Simulation summary

| Formula | System | Method | Result |
|---|---|---|---|
| w-aluminium nitride | Hf-Ti pair (Hf_{Al}–Ti_{Al}), Q = 0, S = 1, ~C1 | HSE06 hybrid DFT | total spin population on the Al atoms 0.17 electrons; total spin population on the Hf atoms 0.26 electrons; total spin population on the N atoms 0.32 electrons; total spin population on the Ti atoms 1.26 electrons |
| sapphire (aluminum(III) oxide) | Mg-Mg pair (Mg_{Al}–Mg_{Al}), charge state 0, S = 1, approximately C_i symmetry | DD-PBE0 on HSE06 geometries | total spin population on the Al atoms -0.03 electrons; total spin population on the Mg atoms 0.01 electrons; total spin population on the O atoms 2.02 electrons |